Simulation summary

HSE06+rVV10 on r2SCAN+rVV10 geometries gives one Cu atom on free-standing monolayer 1H-MoS2 with Re in place of one Mo (remark: not checked against measurements; assumes that the spin changes freely) an energy barrier for passing through the monolayer from the landing site of 3.42 eV.
r2SCAN+rVV10 predicts that the reaction Si-O + H2O → Si-OH + H-O of one molecule with one Si-O bond in porous organosilica glass (SiCOH) with Me/Si = 2/3 (simulation cell: Si27C18O45H54) (single typical site: bond length 1.62 Å, Si under attack with 3 O and 1 C neighbors, departing O with 2 Si neighbors and a bond angle of 141°) (remark: the glass is a bond-switching model) has a ΔZPE of the pre-reaction complex (vs. free molecule + bare glass) of 0.08 eV, a zero-point energy correction to the transition-state energy relative to the free gas and the empty glass of 0.00 eV and a change in zero-point energy on reaction (from the free molecule and the empty glass) of 0.10 eV.